Computed values

monoclinic AlInB<sub>2</sub>Sb<sub>3</sub>As [Cm, No. 8]; r²SCAN+rVV10; mean distance from In to its 4 nearest neighbours 2.662 Å; mean distance from Al to its 4 nearest neighbours 2.548 Å
triclinic In<sub>3</sub>Ga<sub>3</sub>PAs<sub>5</sub> [P1, No. 1]; r²SCAN; mean distance from In to its 4 nearest neighbours 2.616 Å
In2S3 [Cc]; r²SCAN; mean distance from In to its 4 nearest neighbours 2.520 Å
monoclinic K<sub>2</sub>InGaS<sub>4</sub> [Pc, No. 7]; r²SCAN; mean distance from In to its 4 nearest neighbours 2.478 Å; mean distance from Ga to its 4 nearest neighbours 2.292 Å
Al4InGaSe6 [Cm]; HSE06+D3; mean distance from In to its 4 nearest neighbours 2.642 Å; mean distance from Al to its 4 nearest neighbours 2.471 Å
monoclinic AlIn<sub>2</sub>GaSe<sub>2</sub>S<sub>2</sub> [Cm, No. 8]; r²SCAN+D3(BJ); mean distance from In to its 4 nearest neighbours 2.654 Å; mean distance from Al to its 4 nearest neighbours 2.429 Å
Al5In2GaSb4As4 [P1]; HSE06; mean distance from In to its 4 nearest neighbours 2.708 Å
monoclinic In<sub>6</sub>PAs<sub>5</sub> [Cm, No. 8]; r²SCAN; mean distance from In to its 4 nearest neighbours 2.630 Å
InGa3Al3N7 [Cm]; r²SCAN; mean distance from In to its 4 nearest neighbours 2.128 Å; mean distance from Ga to its 4 nearest neighbours 1.959 Å
InBi3SSeTe4 [Cm]; r²SCAN+D3(BJ); mean distance from In to its 4 nearest neighbours 2.965 Å; mean distance from Bi to its 4 nearest neighbours 2.971 Å
InGa2AlP2As2 [Fmm2]; HSE06; mean distance from In to its 4 nearest neighbours 2.572 Å
triclinic In<sub>2</sub>Ga<sub>2</sub>Al<sub>2</sub>AsSb<sub>5</sub> [P1, No. 1]; HSE06; mean distance from In to its 4 nearest neighbours 2.780 Å
monoclinic In<sub>2</sub>GaPAs<sub>2</sub> [Pm, No. 6]; r²SCAN; mean distance from In to its 4 nearest neighbours 2.596 Å; mean distance from Ga to its 4 nearest neighbours 2.469 Å
triclinic Zn<sub>4</sub>Al<sub>3</sub>InN<sub>4</sub>O<sub>4</sub> [P1, No. 1]; r²SCAN; mean distance from In to its 4 nearest neighbours 2.112 Å
In3Ga5P4As4 [Cm]; HSE06; mean distance from In to its 4 nearest neighbours 2.567 Å; mean distance from Ga to its 4 nearest neighbours 2.438 Å
InGaAl8As8Sb2 [Pm]; HSE06; mean distance from In to its 4 nearest neighbours 2.605 Å; mean distance from Ga to its 4 nearest neighbours 2.471 Å
monoclinic In<sub>4</sub>TeSe<sub>2</sub>S [Pm, No. 6]; r²SCAN+D3(BJ); mean distance from In to its 4 nearest neighbours 2.696 Å
orthorhombic Mg<sub>3</sub>RuPd<sub>2</sub>InGe<sub>2</sub> [Amm2, No. 38]; r²SCAN; mean distance from In to its 4 nearest neighbours 2.754 Å
monoclinic In<sub>2</sub>Ga<sub>4</sub>Te<sub>3</sub>S<sub>3</sub> [Cm, No. 8]; HSE06+D3; mean distance from In to its 4 nearest neighbours 2.654 Å
InGaAl6Sb8 [Cm]; PBEsol; mean distance from In to its 4 nearest neighbours 2.780 Å; mean distance from Ga to its 4 nearest neighbours 2.650 Å
monoclinic In<sub>5</sub>AlP<sub>4</sub>Sb<sub>2</sub> [Cm, No. 8]; r²SCAN; mean distance from In to its 4 nearest neighbours 2.636 Å
monoclinic Sc<sub>2</sub>AlInN<sub>4</sub> [Pm, No. 6]; PBEsol; mean distance from In to its 4 nearest neighbours 2.132 Å; mean distance from Al to its 4 nearest neighbours 1.950 Å
monoclinic AlIn<sub>2</sub>GaTeSeS<sub>2</sub> [Pm, No. 6]; PBEsol; mean distance from In to its 4 nearest neighbours 2.631 Å; mean distance from Al to its 4 nearest neighbours 2.515 Å
monoclinic Sc<sub>2</sub>Al<sub>3</sub>InTe<sub>8</sub> [C2/m, No. 12]; r²SCAN; mean distance from In to its 4 nearest neighbours 3.011 Å; mean distance from Al to its 4 nearest neighbours 2.731 Å
monoclinic In<sub>3</sub>Ga<sub>2</sub>AlP<sub>4</sub>Sb<sub>2</sub> [Cm, No. 8]; r²SCAN; mean distance from In to its 4 nearest neighbours 2.613 Å; mean distance from Ga to its 4 nearest neighbours 2.496 Å
AlInGa6As2Sb6 [Cm, monoclinic]; r²SCAN; mean distance from In to its 4 nearest neighbours 2.763 Å; mean distance from Al to its 4 nearest neighbours 2.644 Å
monoclinic ordered Al<sub>0.5</sub>In<sub>0.5</sub>Se [Cm, No. 8]; r²SCAN+D3(BJ); mean distance from In to its 4 nearest neighbours 2.676 Å; mean distance from Al to its 4 nearest neighbours 2.482 Å
monoclinic Al<sub>3</sub>In<sub>2</sub>GaP<sub>4</sub>As<sub>2</sub> [Cm, No. 8]; HSE06; mean distance from In to its 4 nearest neighbours 2.535 Å; mean distance from Al to its 4 nearest neighbours 2.418 Å
monoclinic Ag<sub>4</sub>AlIn<sub>3</sub>Se<sub>8</sub> [C2, No. 5]; HSE06; mean distance from In to its 4 nearest neighbours 2.598 Å; mean distance from Al to its 4 nearest neighbours 2.414 Å